When Pb2ZrTiO6 in P4/mmm is calculated with DFT-PBE (remark: doubtful), the electron effective mass m* is 0.28 m_0. When ordered Sn0.125Si0.375Ge0.5 in P-4m2 (+1.6% uniaxial strain along [001]) is calculated with DFT-PBE (remark: doubtful: the gap is so narrow that the bands may be inverted), the electron effective mass m* is 0.14 m_0. When ordered Ge0.5Sn0.5Si2N4 in P1 (-1.2% uniaxial strain along [100]) is calculated with DFT-PBEsol, the electron effective mass m* is 0.35 m_0. When ordered Sc0.4In0.4Ga0.2N in Cm (+3% shear strain between [100] and [010]) is calculated with DFT-PBEsol, the electron effective mass m* is 0.20 m_0.